Hf2VRu3Si3 (space group Amm2) / DFT (PBEsol) / total magnetic moment per atom 0.10 μB per atom
CaSn2ZnO4 (space group I4mm), (001) in-plane biaxial strain of +2% / PET-OMAD-S+D3(BJ) (machine-learned potential) / atomic volume 16.6 Å^3/atom